Computed values

At the DFT (PBEsol) level, Ni4Au2CuAgPb8 in C2/m (at 1 GPa) shows a volume of 20.5 Å³/atom.